GaSn₃S₇ (No. 148) by r2SCAN+rVV10 → area-normalized exfoliation energy 17.7 meV/Å^2, monolayer ionization potential 5.58 eV, net magnetic moment per unit area of a freestanding monolayer 0 μB per nm², theoretical minimum vertical gap of the isolated monolayer minus its band gap 0.24 eV, theoretical bulk-to-monolayer band-gap widening 0.25 eV
Ca₂PdZrO₆ (No. 148) by DFT (r2SCAN) → heat of formation -2.60 eV atom⁻¹
1T-vanadium diselenide by r2SCAN+D4 (remark: the magnetic order is undecided) → total magnetic moment per atom 0.36 μB/atom
Cd₆BeCoCr₁₆S₃₂ (No. 156) by DFT (r2SCAN) → D_calc 4.11 g/cm³, decomposition energy ΔE_d (compound minus competing phases) 17 meV atom⁻¹, cohesive energy 3.95 eV atom⁻¹
Ti4Mn2O (Fd-3m) by DFT (r2SCAN) → total magnetic moment per atom 0.34 μB/atom
Fe₂HfSi (No. 225) by DFT (r2SCAN) → heat of formation -0.33 eV atom⁻¹
NdPd₃H₄ (No. 18) by r2SCAN+rVV10 → D_calc 8.98 g/cm³, decomposition energy ΔE_d (compound minus competing phases) 10 meV atom⁻¹, DOS at the Fermi level 0.03 per eV per atom
BiRuTaO₇ (No. 4) by r2SCAN+rVV10 → D_calc 8.14 g/cm³, decomposition energy ΔE_d (compound minus competing phases) 85 meV atom⁻¹, cohesive energy 5.53 eV atom⁻¹